TASK gives a rhodium atom occupying a germanium lattice site (Rh_Ge) in hexagonal GeO2 (doped with 16.7% rhodium) a total spin magnetic moment of the cell of 1 μ_B and a highest spin moment of any atom of 0.648 μ_B.
DFT-HSE06 predicts that a (110) slab of Zr8Sn (I4/mmm) (6.8 Å slab) has a N(E) within ~0.2 eV of E_F of 1.541 states/eV per atom.